Computed values

When a (101) slab of barium rhodium germanide (BaRh₂Ge₂) in I4/mmm, no. 139 (7.9 Å film) is calculated with HSE (remark: doubtful: it includes the strain energy of another functional's geometry), the γ_surf is 1.24 J m⁻².
When the (010) surface of Sr2LuBiO6 in P21/c (5.9 Å film) is calculated with MACE-MPA-0 (machine-learned potential), the γ_surf is 1.01 J m⁻².
When the (10-10) surface of YCuPb in P63mc (15.8 Å film) is calculated with HSE (remark: doubtful: it includes the strain energy of another functional's geometry), the γ_surf is 1.37 J m⁻².
We ran HSE on the intermetallic InGa₄Bi (112̄0) surface in P6/mmm, no. 191 (7.1 Å film) (remark: doubtful: it includes the strain energy of another functional's geometry) and found that its γ_surf is 0.34 J m⁻².
We ran LDA on the intermetallic Sr₂CaAg₃ (101̄0) surface in P3̄m1, no. 164 (9.3 Å film) (remark: doubtful: it includes the strain energy of another functional's geometry) and found that its γ_surf is 0.93 J m⁻².
When the intermetallic Ru₂PtAg (112̄0) surface in R3m, no. 160 (5.4 Å film) is calculated with HSE (remark: doubtful: it includes the strain energy of another functional's geometry), the γ_surf is 2.20 J m⁻².
When the intermetallic NbCo₂Al₃ (110) surface in P4/mmm, no. 123 (8.0 Å film) is calculated with SevenNet-l3i5 (machine-learned potential), the γ_surf is 1.84 J m⁻².
When the intermetallic RhCo (110) surface in P4mm, no. 99 (7.4 Å film) is calculated with GGA-PBEsol, the γ_surf is 2.74 J m⁻².
We ran MACE-MPA-0 (machine-learned potential) on the intermetallic FeCo₅Ni₂ (100) surface in I4/mmm, no. 139 (3.5 Å film) and found that its γ_surf is 2.35 J m⁻².
We ran r²SCAN on a (110) slab of manganese bismuth oxide (MnBiO₄) in I4₁/amd, no. 141 (5.1 Å film) and found that its γ_surf is 0.47 J m⁻².
We ran GGA-PBEsol on a (010) slab of beryllium zinc sulfide (BeZnS₂) in Pmn2₁, no. 31 (14.5 Å film) and found that its γ_surf is 0.60 J m⁻².
When a (110) slab of magnesium nickel nitride (MgNiN) in P4/mmm, no. 123 (13.2 Å film) is calculated with HSE (remark: doubtful: it includes the strain energy of another functional's geometry), the γ_surf is 0.79 J m⁻².
When a (100) slab of cesium thallium vanadium selenide (Cs₂TlVSe₄) in I4̄2m, no. 121 (12.7 Å film) is calculated with r²SCAN, the γ_surf is 0.18 J m⁻².
When the YLi₂O₆I (112̄0) surface in R3̄, no. 148 (7.7 Å film) is calculated with SevenNet-l3i5 (machine-learned potential), the γ_surf is 1.25 J m⁻².
We ran PBEsol+SOC on the intermetallic Pd₃Ni (0001) surface in P6₃/mmc, no. 194 (4.4 Å film) (remark: doubtful: it includes the strain energy of another functional's geometry) and found that its γ_surf is 1.68 J m⁻².
We ran r²SCAN on the intermetallic In₁₀Sn₄Bi (100) surface in I4/m, no. 87 (11.2 Å film) and found that its γ_surf is 0.35 J m⁻².
We ran rMS-RPBEl on the intermetallic Fe₂Al (100) surface in I4/mmm, no. 139 (7.2 Å film) (remark: doubtful: it includes the strain energy of another functional's geometry) and found that its γ_surf is 2.16 J m⁻².
When a (010) slab of magnesium zinc oxide (Mg₂ZnO₃) in Ama2, no. 40 (11.9 Å film) is calculated with r²SCAN, the γ_surf is 0.91 J m⁻².
When the PdRb₂N₂O₄Cl₂ (001) surface in Cmce, no. 64 (11.6 Å film) is calculated with GGA-PBEsol, the γ_surf is 0.07 J m⁻².
We ran r²SCAN+rVV10 on a (100) slab of tungsten ruthenium oxide (WRuO₄) in Cmmm, no. 65 (10.2 Å film) (remark: doubtful: it includes the strain energy of another functional's geometry) and found that its γ_surf is 2.06 J m⁻².
We ran HSE on the intermetallic V₃Ru₂ (110) surface in P4/mmm, no. 123 (6.3 Å film) (remark: doubtful: it includes the strain energy of another functional's geometry) and found that its γ_surf is 2.87 J m⁻².
We ran HSE on the intermetallic YRhAu₂ (100) surface in I4/mmm, no. 139 (4.0 Å film) (remark: doubtful: it includes the strain energy of another functional's geometry) and found that its γ_surf is 1.39 J m⁻².
We ran r²SCAN+rVV10 on the C40 niobium disilicide (0001) surface (6.6 Å film) (remark: doubtful: it includes the strain energy of another functional's geometry) and found that its γ_surf is 2.61 J m⁻².
When the intermetallic Ta₂Nb₅ (110) surface in I4/mmm, no. 139 (4.6 Å film) is calculated with HSE (remark: doubtful: it includes the strain energy of another functional's geometry), the γ_surf is 2.40 J m⁻².
We ran HSE12s on a (100) slab of silver indium antimonide (AgIn₅Sb) in I4mm, no. 107 (8.2 Å film) (remark: doubtful: it includes the strain energy of another functional's geometry) and found that its γ_surf is 0.37 J m⁻².
We ran MACE-MPA-0 (machine-learned potential) on the intermetallic MgHfZrAg (110) surface in P4mm, no. 99 (8.9 Å film) and found that its γ_surf is 1.29 J m⁻².
We ran HISS+SOC on a (112̄0) slab of tantalum niobium vanadium carbide (TaNb₂VC₂) in P3m1, no. 156 (6.1 Å film) (remark: doubtful: it includes the strain energy of another functional's geometry) and found that its γ_surf is 3.63 J m⁻².
When the intermetallic CoPt₂Ni (100) surface in I4/mmm, no. 139 (9.4 Å film) is calculated with HSE (remark: doubtful: it includes the strain energy of another functional's geometry), the γ_surf is 1.95 J m⁻².
We ran r²SCAN on a (001) slab of rubidium gold cadmium sulfide (RbAuCdS₂) in Pcca, no. 54 (10.4 Å film) and found that its γ_surf is 0.58 J m⁻².
When a (100) slab of calcium platinum germanide (Ca₂Pt₂Ge) in Fdd2, no. 43 (7.3 Å film) is calculated with r²SCAN, the γ_surf is 1.22 J m⁻².
We ran r²SCAN on a (101̄0) slab of zirconium palladium antimonide (ZrPd₂Sb) in P6₃/mmc, no. 194 (3.8 Å film) and found that its γ_surf is 1.66 J m⁻².
When the PbClI (100) surface in P4/nmm, no. 129 (11.8 Å film) is calculated with GGA-PBEsol, the γ_surf is 0.14 J m⁻².